At the ωB97X-D3(BJ) level, the reactant complex of the gas-phase protolysis In(NH2)2Cl + NH3 → In(NH2)3 + HCl (singlet) shows a r_In–Cl (bond cleaved in the reaction) of 2.37 Å, a Mayer bond order of the reaction's scissile In–Cl bond of 0.89, a r_H–N (bond cleaved in the reaction) of 1.02 Å, a Mayer bond order of the reaction's scissile H–N bond of 0.96, a distance between the In and N atoms that become bonded in the reaction of 2.31 Å and a MBO of the In–N bond that forms in the reaction of 0.39.
According to r2SCAN on HSE06 geometries, As on Si's site next to Zr on Si's site in α-quartz SiO2 (P3221) (charge 0, spin 1/2, about C1 symmetry, nucleus: Zr with 5 O at 1.92 to 2.84 Å, part of the defect, 3.25 Å from the atom with the most spin) (remark: this charge is never the stable one; the isotropic part lacks core polarization; in a test radical the isotropic part was over 25% off the all-electron value) has a b(⁹¹Zr) (axial hf coupling, A∥ = a + 2b) of -0.22 MHz.
At the rev-vdW-DF2 level, subsurface interstitial S under the Si/Ti-terminated C54-TiSi2(131) surface (axes a < b < c, 1.4 S atoms/nm², most stable site 2.15 to 4.3 Å deep) (remark: a host atom moved far off its site; metastable, as a structure with a displaced host atom lies over 1 eV lower) shows a lowest of the three vibrational frequencies of S (host atoms fixed) of 135 1/cm, a middle of three vibrational eigenfrequencies with only the S atom free to move of 173 1/cm and a S vib. freq. (fixed host, max. of 3 modes) of 475 1/cm.
At the binary-encounter-Bethe (BEB) theory on G0W0 levels//ωB97X-D3(BJ) level, gaseous GaOF (name: fluorooxogallium) (remark: not checked against measurements) shows a rate coefficient for ionization by electron impact (Maxwell–Boltzmann distribution, k_BT_e = 2 eV) of 9.8e-17 m³/s, a rate coefficient for ionization by electron impact (Maxwell–Boltzmann distribution, k_BT_e = 3 eV) of 8.9e-16 m³/s, a rate coefficient for ionization by electron impact (Maxwell–Boltzmann distribution, k_BT_e = 5 eV) of 6.2e-15 m³/s and a rate coefficient for ionization by electron impact (Maxwell–Boltzmann distribution, k_BT_e = 10 eV) of 3.4e-14 m³/s.
According to r2SCAN with semicore states, an O atom (bonded to 1 Ga and 2 Zn at 1.82 to 2.10 Å) in amorphous In-Ga-Zn-O (In:Ga:Zn = 5:1:3) (quenched sample no. 5, free of defects) (remark: such values missed their lab check; a learned potential made the glass) has a ¹⁷O quadrupolar coupling constant C_Q of 2.27 MHz.
According to r2SCAN + T-matrix and Boltzmann transport, Cr at the In position in zinc blende indium monophosphide (#216) (charge state 0, 3 unpaired spins, defect concentration 1e20 cm⁻³) (remark: this method missed its lab check; leaves out scattering by the defect's spin or reorientation; rough, as its electronic state depends on the k-points) has an average inverse phonon lifetime due to defects at 0.5 THz of 11 ns⁻¹, an average inverse phonon lifetime due to defects at 1 THz of 250 ns⁻¹, an average inverse phonon lifetime due to defects at 1.5 THz of 60 ns⁻¹, an average inverse phonon lifetime due to defects at 2 THz of 47 ns⁻¹ and an average inverse phonon lifetime due to defects at 3 THz of 91 ns⁻¹.
At the r2SCAN meta-GGA level, an O atom (bonded to 1 Ga and 2 Zn; 3.33 Å from the defect) at an O vacancy (charge 0; the missing O was bonded to 1 Ga and 3 Zn; nearest metals Ga at 1.6 Å, Zn at 1.7 Å, Zn at 1.8 Å, Zn at 2.7 Å and Zn at 3.0 Å) in amorphous In-Ga-Zn oxide (In:Ga:Zn = 1:3:6) (remark: such values missed their lab check; a learned potential made the glass) shows a ¹⁷O quadrupolar coupling constant C_Q of 5.23 MHz and a η_Q of 0.63.
At the r2SCAN on r2SCAN+rVV10 geometries level, a Cl atom (in Cl4W; bonded to W, and to Ti of the surface; one of 4 alike) of reacted WCl6 (split into Cl4W (on N and Ti) and 2 × Cl (on Ti)) on pristine TiN(100) (θ = 0.86 nm⁻²) (remark: other products may be lower) shows an atoms-in-molecules (AIM) charge on Cl in the ground state of -0.62 e, a Bader charge of Cl with the core hole (hole charge included) of -0.05 e, a Bader electron gain ΔN of the adsorbate in response to core ionization (overestimates the transferred charge) of 0.73 and a full span of initial-state Cl 2p3/2 XPS shifts within the set of like atoms (highest − lowest) of 0.39 eV.
At the HSE06 on r2SCAN geometries level, an In atom (bonded to 5 O; to 4 O without the defect; 2.83 Å from the defect) at interstitial H (charge +1; as a hydroxyl; nearest metals In at 2.5 Å, Zn at 2.5 Å, In at 2.6 Å, In at 2.8 Å and In at 3.0 Å) in amorphous In-Ga-Zn oxide (In:Ga:Zn = 4:1:1) (remark: such values missed their lab check, which had only other elements; a learned potential made the glass) shows a quadrupole coupling constant C_Q of ¹¹⁵In of -285 MHz.
According to HSE06 hybrid DFT, Nb at the Zr position adjacent to Cl at the O position in m-zirconium oxide (charge 0, spin 1, on the O site with 3 Zr at a mean 2.09 Å, about C1 symmetry, nucleus: O with 2 Zr at 2.04 to 2.08 Å and 1 Nb at 2.16 Å, 2.16 Å from the atom with the most spin) has a p-orbital spin population in the atom's PAW sphere of 0.008 electrons.
At the transition-state theory with Eckart tunneling on ωB97M-V//ωB97X-D3(BJ) level, the gas-phase silylation Mo(CH2CHCH2)Cp(CO)2 + Si2Cl6 → Mo(SiCl3)Cp(CO)2 + SiCl3CH2CHCH2 (remark: not checked against measurements) shows a decadic logarithm of the fraction of reactive collisions in the infinite-pressure limit at 100 °C of -29.3, a decadic logarithm of the fraction of reactive collisions in the infinite-pressure limit at 200 °C of -24.6, a decadic logarithm of the fraction of reactive collisions in the infinite-pressure limit at 300 °C of -21.5 and a decadic logarithm of the fraction of reactive collisions in the infinite-pressure limit at 400 °C of -19.3.
At the RPBE level, an N dangling bond with three Ga back bonds close to the interface of HfO2 on (0001) GaN (1.2 Å into the GaN from interface 2, the N face, (000-1), of GaN against HfO2, total charge 0, reaction: N• + H2 → N-H + H) (remark: one path at one site in one model; the released atom ends up bonded, not free; the products have a lower arrangement; not checked against measurements) shows a final-state energy relative to the isolated neutral dangling bond and gas-phase H2 of -0.59 eV.
According to HSE06 hybrid DFT, an O vacancy near the interface of HfO2/SiO2 on Si(001) (model 2) (1.1 Å into the amorphous HfO2 from interface 3, the second interface of SiO2 with HfO2, at a site bonded to 2 Hf + 1 Si) (remark: one site in one model; includes a wider rearrangement of the stack; not converged with the cell's size; a lower structure may be missing; this method missed its lab check; includes rebonding) has a configuration-coordinate difference ΔQ between the +2 and 0 charge states of 28.0 amu^½ Å.
According to CCSD(T)//ωB97X-D3(BJ), gas-phase ligand exchange between AlH(CH3)2 and SnCl4 to form AlH(CH3)Cl and Sn(CH3)Cl3 (remark: not checked against measurements; its basis overbinds saddles with such heavy atoms, so the barrier is probably too low) has an activation enthalpy at 298 K relative to the separated reactants on the singlet surface of -3.4 kJ/mol.
According to optB88-vdW//rev-vdW-DF2, the reaction 2 Cu(s) + Cu(P(CH3)3)Cp(g) → Cu3P(s) + 9/2 C(s) + 7/2 CH4(g) (remark: this method missed its lab check, putting depositions too far uphill) has an electronic energy of reaction of -3.53 eV, a ΔG at 200 °C with each gas at 1 bar of -5.01 eV, a ΔG at 300 °C with each gas at 1 bar of -5.29 eV and a ΔG at 400 °C with each gas at 1 bar of -5.56 eV.
According to r2SCAN molecular dynamics, a lattice Al atom given an initial recoil energy in AlSb (aluminium antimonide) (#216) (PKA bonded to 4 Sb, 144-atom supercell, T = 0 K, recoil about 3° off [-1-1-1] and 68° from the direction to a bonded neighbor, impact parameter 2.3 Å with the Sb atom 4.6 Å ahead, single trajectory at a PKA energy of 24.8 eV) has an E_kin of the PKA at 3.39 fs of 24.26 eV, an E_kin of the PKA at 5.1 fs of 23.83 eV, an E_kin of the PKA at 7.7 fs of 23.23 eV, an E_kin of the PKA at 11.21 fs of 22.60 eV, an E_kin of the PKA at 16.56 fs of 21.71 eV and an E_kin of the PKA at 23.91 fs of 19.88 eV.
At the transition-state theory on r2SCAN+rVV10 with PBEsol's prefactor level, a single Hf adatom at a type-A step edge (square microfacet) of Pd(111) (remark: this method missed its lab check on barriers; the adatom is metastable, as it's lower once it enters or rearranges the surface; the slab's magnetism may be an artefact) shows a Γ_edge per path for hops along the step foot at 25 °C of 97 s⁻¹, a Γ_edge per path for hops along the step foot at 100 °C of 12000 s⁻¹, a Γ_edge per path for hops along the step foot at 250 °C of 3e+06 s⁻¹ and a Γ_edge per path for hops along the step foot at 400 °C of 6.4e+07 s⁻¹.
According to RPBE on r2SCAN geometries, Rh diffusion by exchange with a vacancy in TiC (titanium(IV) carbide) (#225) (on the Ti sublattice, in a pair with one Ti vacancy) (remark: not checked against measurements; an upper bound; a lower path may be missing; activation energies built on it missed their lab check) has an activation energy for migration in three dimensions of 5.22 eV and a maximum saddle-point energy of the dopant-moving jumps, with the lowest dopant–vacancy pair as zero of 4.14 eV.
According to HSE06 hybrid DFT, a C vacancy defect adjacent to Sc at the Si position in 4H-carborundum (4H polytype, charge -2, spin 1/2, on the hexagonal site of C and the quasi-cubic site of Si, about Cs symmetry, nucleus: Si with 4 C at 1.87 to 1.89 Å, 5.83 Å from the atom with the most spin, mean of 2 alike) (remark: rough, as it's sensitive to the k-mesh; the isotropic part lacks core polarization) has a weakest principal silicon-29 hyperfine coupling of -9.14 MHz, a middle principal silicon-29 HFC value by magnitude of -9.23 MHz and a largest-magnitude principal value of the ²⁹Si hyperfine tensor of -10.3 MHz.
According to B2GP-PLYP-D3(BJ)//ωB97X-D3(BJ), gaseous Ni(CO)3(CNMe) (name: tricarbonyl(methyl isocyanide)nickel) (remark: not checked against measurements; spin-contaminated) has a VDE (anion optimizes to a loose complex of fragments) of 1.37 eV.
According to r2SCAN+rVV10, the band of the antisymmetric Mo-F stretch of F bonded to Hf and Mo (one mode per cell) at the reacting site after the step MoF6 → MoF5* + F* on bare monoclinic HfO2(-111) (1.3 nm² cell) (remark: not checked against measurements; other bonds also changed, which the equation doesn't show; the product may have lower forms; less sure, as it couples to atoms that were held) has an absolute IR intensity A per cell (E-field perpendicular to the surface) of 0.6 km/mol.
According to r2SCAN with semicore states, a Zn atom (bonded to 5 O at 1.93 to 2.37 Å) in amorphous ternary oxide containing gallium and zinc in a mole ratio of 2 to 1 (quenched sample no. 8, free of defects) (remark: such values missed their lab check; a learned potential made the glass) has a ⁶⁷Zn quadrupolar coupling constant C_Q of 33.4 MHz.
At the transition-state theory with Eckart tunneling on ωB97M-V//ωB97X-D3(BJ) level, the gas-phase oxidative addition Rh(acac) + H2S → RhH(acac)(SH) (acac: acetylacetonate) (remark: this method missed its lab check on rates; in ωB97M-V at 300 °C it's limited by collisions, so only an upper bound; a ground state's spin is unsure; needs a change of spin, so may be far slower; overstated, as the saddle lies below the reactants; may be far slower at low pressure) shows a singlet-channel log₁₀[k_∞(100 °C)/(cm³ molecule⁻¹ s⁻¹)] of -9.4, a singlet-channel log₁₀[k_∞(200 °C)/(cm³ molecule⁻¹ s⁻¹)] of -9.3, a singlet-channel log₁₀[k_∞(300 °C)/(cm³ molecule⁻¹ s⁻¹)] of -9.3 and a singlet-channel log₁₀[k_∞(400 °C)/(cm³ molecule⁻¹ s⁻¹)] of -9.3.
According to DFT-LDA, an anatase-phase TiO2/SiO2 superlattice with (001) interfaces (cation planes per layer: 2 and 1 alternating, stress: 0, space group: C2/c, axes: ideal anatase cell, a ≤ b) (remark: the same calculation in r2SCAN+rVV10 missed its lab check) has a soft-mode frequency (E ∥ a) of 394 1/cm, a soft-mode wavenumber along b of 394 1/cm, a soft-mode frequency (E ∥ c) of 478 1/cm, a ratio of the soft-mode dielectric strength to the ionic permittivity along a of 0.12, a soft-mode dielectric strength normalised to the sum over all polar phonons (E ∥ b) of 0.12 and a fraction of the c-axis ionic permittivity due to the soft mode of 0.81.
According to rev-vdW-DF2, the band of the rock of NH2 bonded to Si (mixed with the motion of the slab's own bonds; Si-N stretch of NH2 bonded to Si; the higher in wavenumber of 2 such; 5 modes per cell) at the reacting site before the step N-MoF5* + N2H4 → N-MoF4(NHNH2)* + HF (earlier: MoF6 binds at N-H and loses F as HF; one surface proton had also moved) on β-Si3N4(0001) with 6.0 NH2 and 6.0 NH per nm² (1.5 nm² cell) (remark: not checked against measurements) has an absolute IR intensity A per cell (E-field perpendicular to the surface) of 27 km/mol.
According to transition-state theory on rev-vdW-DF2//r2SCAN+rVV10, the reaction Si-H* + AlMeCl2 → Si-AlCl2* + CH4 (ligand exchange on a hydrogen-ended surface) on H/Si(100)-(2×1) with one H at each end of every dimer (cell area 1.18 nm²) (remark: not checked against measurements) has a base-10 log of the elementary-step rate constant, in s⁻¹, from the adsorbed initial state at 300 °C of 1.3 and a base-10 log of the elementary-step rate constant, in s⁻¹, from the adsorbed initial state at 400 °C of 2.9.
At the LAK on r2SCAN geometries level, an O atom (bonded to 2 In, 1 Ga and 1 Zn; 2.94 Å from the defect) at an O vacancy with one H 2.3 Å away (charge -1; as H on metal; the missing O was bonded to 3 In and 1 Ga; the metals nearest to the vacant site are In at 1.9 Å, In at 1.9 Å, Ga at 2.1 Å, In at 2.6 Å and Ga at 3.6 Å) in amorphous InGaZnO4 (remark: such values missed their lab check; a learned potential made the glass; it may ionize in a larger cell; metals trap two of the electrons, and in HSE06 such forms are almost never as stable as charge +1) shows a ¹⁷O quadrupolar coupling constant C_Q of 3.48 MHz.
At the r2SCAN+rVV10 level, the band of the antisymmetric Hf-Cl stretch of Cl bonded to Hf and Rh (one mode per cell) at the reacting site after the step HfCl4 → HfCl3* + Cl* on bare Rh(111) (1.0 nm² cell) (remark: not checked against measurements; noisy force constants; the product may have lower forms) shows an absolute IR intensity A per cell (E-field perpendicular to the surface) of 0.6 km/mol.
At the r2SCAN+rVV10 level, the Au interstitial in zinc blende gallium(III) antimonide (#216) (remark: this charge state isn't settled) shows a QTAIM charge of the Au atom with the defect in the -1 charge state of -0.76 e.
According to r2SCAN+rVV10 + harmonic transition-state theory, an O-Al2 dangling bond near the amorphous-Al2O3/monolayer-MoS2 heterointerface (1.7 Å into the amorphous Al2O3 from interface 1, total charge 0, reaction: O-H + H′2 → O-H′ + HH′) (remark: one path at one site in one model; an end point may not be fully relaxed; more than one step, with one saddle converged; only H's modes are counted; no tunnelling; not checked against measurements) has a reverse H/D kinetic isotope effect at 125 °C of 4.1 and a reverse H/D kinetic isotope effect at 400 °C of 3.1.
According to PBEsol on HSE06 geometries, Zn at the Al position adjacent to S at the N position in wurtzite aluminium nitride (q = +1, S = 1/2, approximate Cs symmetry) has a combined contribution of all aluminum atoms to the net spin magnetisation of 0.03 electrons, a combined contribution of all nitrogen atoms to the net spin magnetisation of 0.88 electrons, a combined contribution of all sulfur atoms to the net spin magnetisation of 0.04 electrons and a combined contribution of all zinc atoms to the net spin magnetisation of 0.05 electrons.
According to r2SCAN meta-GGA, interstitial O in PtAl2 (Fm-3m) (most stable site, O next to 3 Al, host Pt displaced off the lattice sites) (remark: rough, from a coarse k-mesh) has an Ω_rel of 4.8 Å3.